Simulation summary

Q: What does HSE06 on r²SCAN geometries give for an O vacancy (charge +1; the missing O was bonded to 4 In; nearest metals In at 2.2 Å, In at 2.3 Å, In at 2.5 Å, In at 2.5 Å and Ga at 3.5 Å) in low-density non-crystalline InGaZnO₄ (mass density 5.53 g/cm³) (remark: not checked against measurements; a learned potential made the glass; this form is never the stable one in HSE06)?
A: The overall ESR hyperfine broadening from In, Ga and H nuclei (standard deviation σ) is 257.5 mT, the RMS field spread σB of the whole In, Ga and H EPR hyperfine pattern about its center of gravity (largest single-nucleus contribution excluded) is 168.6 mT and the unpaired-spin participation ratio relative to the cell size (about 170 atoms) is 0.056.

Task: estimate the HSE06 on r²SCAN geometries result for an O vacancy holding one H (charge 0; as H on metal; the missing O was bonded to 2 In and 1 Zn; nearest metals In at 2.0 Å, In at 2.0 Å, Zn at 3.0 Å, Zn at 3.3 Å and In at 3.7 Å) in amorphous In-Zn oxide (In:Zn = 2:1) (remark: not checked against measurements; a learned potential made the glass; it may ionize in a larger cell; this form is never the stable one in HSE06).
Answer: overall ESR hyperfine broadening from In, Ga and H nuclei (standard deviation σ) 482.5 mT, RMS field spread σB of the whole In, Ga and H EPR hyperfine pattern about its center of gravity (largest single-nucleus contribution excluded) 40.2 mT and unpaired-spin participation ratio relative to the cell size (about 170 atoms) 0.029

Task: estimate the HSE06 on r²SCAN geometries result for an O vacancy (charge +1; the missing O was bonded to 4 Zn; nearest metals Zn at 2.0 Å, Zn at 2.0 Å, Zn at 2.1 Å, Zn at 2.2 Å and Zn at 2.8 Å) in amorphous Ga-Zn oxide (Ga:Zn = 1:5) (remark: not checked against measurements; a learned potential made the glass; it may ionize in a larger cell; this form is never the stable one in HSE06).
Answer: overall ESR hyperfine broadening from In, Ga and H nuclei (standard deviation σ) 2.5 mT, RMS field spread σB of the whole In, Ga and H EPR hyperfine pattern about its center of gravity (largest single-nucleus contribution excluded) 0.8 mT and unpaired-spin participation ratio relative to the cell size (about 150 atoms) 0.115

Q: What does r2SCAN meta-GGA give for an O vacancy (charge +1; the missing O was bonded to 3 In; nearest metals In at 1.8 Å, In at 2.3 Å, In at 2.7 Å, In at 3.8 Å and In at 3.9 Å) in amorphous indium gallium zinc oxide with an atomic ratio of In:Ga:Zn = 4:1:1 (remark: not checked against measurements; a learned potential made the glass; it may ionize in a larger cell; this form is never the stable one in HSE06)?
A: The overall ESR hyperfine broadening from In, Ga and H nuclei (standard deviation σ) is 212.3 mT, the RMS field spread σB of the whole In, Ga and H EPR hyperfine pattern about its center of gravity (largest single-nucleus contribution excluded) is 135.2 mT and the unpaired-spin participation ratio relative to the cell size (about 170 atoms) is 0.091.

Task: estimate the LAK on r²SCAN geometries result for an O vacancy (charge +1; the missing O was bonded to 1 In, 1 Ga and 1 Zn; nearest metals In at 1.9 Å, Zn at 2.2 Å, Ga at 2.8 Å, Zn at 3.1 Å and Zn at 3.3 Å) in amorphous indium gallium zinc oxide with an atomic ratio of In:Ga:Zn = 1:1:4 (remark: not checked against measurements; a learned potential made the glass; it may ionize in a larger cell; this form is never the stable one in HSE06).
Answer: overall ESR hyperfine broadening from In, Ga and H nuclei (standard deviation σ) 412.3 mT, RMS field spread σB of the whole In, Ga and H EPR hyperfine pattern about its center of gravity (largest single-nucleus contribution excluded) 16.1 mT and unpaired-spin participation ratio relative to the cell size (about 160 atoms) 0.055

Q: What does r2SCAN meta-GGA give for an O vacancy holding one H (charge 0; as H on metal; the missing O was bonded to 3 Ga; nearest metals Ga at 1.5 Å, Ga at 1.8 Å, Ga at 2.1 Å, Ga at 3.2 Å and Ga at 3.7 Å) in amorphous Ga-Zn oxide (Ga:Zn = 5:1) (remark: not checked against measurements; a learned potential made the glass; this form is never the stable one in HSE06)?
A: The overall ESR hyperfine broadening from In, Ga and H nuclei (standard deviation σ) is 71.6 mT, the RMS field spread σB of the whole In, Ga and H EPR hyperfine pattern about its center of gravity (largest single-nucleus contribution excluded) is 31.7 mT and the unpaired-spin participation ratio relative to the cell size (about 170 atoms) is 0.044.

Q: What does LAK on r²SCAN geometries give for an O vacancy holding one H (charge 0; as H on metal; the missing O was bonded to 2 Ga and 1 Zn; nearest metals Ga at 1.6 Å, Ga at 1.9 Å, Zn at 2.2 Å, Ga at 3.2 Å and Ga at 3.3 Å) in amorphous In-Ga-Zn oxide (In:Ga:Zn = 1:3:2) (remark: not checked against measurements; a learned potential made the glass; this form is never the stable one in HSE06)?
A: The overall ESR hyperfine broadening from In, Ga and H nuclei (standard deviation σ) is 91.7 mT, the RMS field spread σB of the whole In, Ga and H EPR hyperfine pattern about its center of gravity (largest single-nucleus contribution excluded) is 7.4 mT and the unpaired-spin participation ratio relative to the cell size (about 170 atoms) is 0.037.

Q: What does HSE06 on r²SCAN geometries give for an O vacancy holding one H (charge 0; with one electron trapped on metals) in amorphous In-Zn oxide (In:Zn = 1:2) (remark: not checked against measurements; a learned potential made the glass; such forms are almost never the stable ones; most sites may ionize in a larger cell)?
A: The mean overall electron spin resonance rms line width due to In, Ga and H hyperfine structure across 5 sites is 266.3 mT, the lowest root-mean-square width of the overall ESR hyperfine envelope from In, Ga and H nuclei among 5 sites is 4.9 mT, the total In, Ga and H hyperfine broadening of the ESR signal (1σ), highest of 5 sites is 594.8 mT and the 1σ variation in the total rms hyperfine broadening of the ESR spectrum by In, Ga and H nuclei over 5 sites is 215.0 mT.

Q: What does HSE06 on r²SCAN geometries give for an O vacancy (charge +1; the missing O was bonded to 2 In and 1 Ga; nearest metals Ga at 1.9 Å, In at 2.0 Å, In at 2.7 Å, In at 3.3 Å and In at 3.5 Å) in amorphous In-Ga oxide (In:Ga = 2:1) (remark: not checked against measurements; a learned potential made the glass; it may ionize in a larger cell; this form is never the stable one in HSE06)?
A: The overall ESR hyperfine broadening from In, Ga and H nuclei (standard deviation σ) is 121.7 mT, the RMS field spread σB of the whole In, Ga and H EPR hyperfine pattern about its center of gravity (largest single-nucleus contribution excluded) is 49.5 mT and the unpaired-spin participation ratio relative to the cell size (about 180 atoms) is 0.045.

Task: estimate the LAK on r²SCAN geometries result for interstitial H (charge 0; as H on metal; nearest metals Zn at 1.7 Å, Zn at 2.0 Å, In at 2.9 Å, In at 3.0 Å and In at 3.2 Å) in amorphous In-Ga-Zn oxide (In:Ga:Zn = 3:1:1) (remark: not checked against measurements; a learned potential made the glass; the structure isn't a minimum in HSE06; this form is never the stable one in HSE06).
Answer: overall ESR hyperfine broadening from In, Ga and H nuclei (standard deviation σ) 20.1 mT, RMS field spread σB of the whole In, Ga and H EPR hyperfine pattern about its center of gravity (largest single-nucleus contribution excluded) 11.2 mT and unpaired-spin participation ratio relative to the cell size (about 170 atoms) 0.036

Task: estimate the LAK on r²SCAN geometries result for an O vacancy (charge +1; the missing O was bonded to 2 In, 1 Ga and 1 Zn; nearest metals In at 1.9 Å, Zn at 2.2 Å, In at 2.4 Å, Ga at 2.6 Å and Ga at 3.7 Å) in amorphous indium gallium zinc oxide with an atomic ratio of In:Ga:Zn = 2:3:1 (remark: not checked against measurements; a learned potential made the glass; it may ionize in a larger cell; this form is never the stable one in HSE06).
Answer: overall ESR hyperfine broadening from In, Ga and H nuclei (standard deviation σ) 622.9 mT, RMS field spread σB of the whole In, Ga and H EPR hyperfine pattern about its center of gravity (largest single-nucleus contribution excluded) 13.7 mT and unpaired-spin participation ratio relative to the cell size (about 170 atoms) 0.031

Q: What does HSE06 on r²SCAN geometries give for an O vacancy (charge +1; the missing O was bonded to 3 In and 1 Zn; nearest metals In at 2.1 Å, In at 2.5 Å, Zn at 2.6 Å, In at 2.9 Å and Zn at 3.4 Å) in amorphous oxide of In and Zn in the atomic ratio 1:1 (remark: not checked against measurements; a learned potential made the glass; it may ionize in a larger cell; this form is never the stable one in HSE06)?
A: The overall ESR hyperfine broadening from In, Ga and H nuclei (standard deviation σ) is 443.7 mT, the RMS field spread σB of the whole In, Ga and H EPR hyperfine pattern about its center of gravity (largest single-nucleus contribution excluded) is 37.3 mT and the unpaired-spin participation ratio relative to the cell size (about 160 atoms) is 0.041.